DFT results

[r²SCAN] Ta₇Sb (space group Im3̄m): ρ_calc = 15.83 g/cm^3, cohesive energy of the solid = 7.32 eV per atom, density of states at the Fermi level = 0.685 per eV per atom
[r2SCAN+U+rVV10] HfCa₄O₆ (space group R3̄c), no spin: ρ_calc = 4.88 g/cm^3
[r²SCAN] Pd2PtCu4 (space group R-3m): ΔHf = -0.07 eV per atom
[r2SCAN+rVV10] (101̄4)-oriented Mg₃Cs₄GeI₁₂ surface (space group R3̄m): surface energy σ = 0.20 J/m^2
[r²SCAN] Sn₂RhMg (space group C2/m): ΔHf = -0.43 eV per atom
[r2SCAN+D4] Bi₃Au₂La₅Sb₂ (space group P3̄m1): bulk modulus = 64 GPa
[HSE06] Sc₃O₄F (space group Cc): theoretical minimum direct energy gap = 5.89 eV
[PBEsol] PbPtY (space group F4̄3m): shear elastic modulus = 30 GPa, Young's modulus E = 81 GPa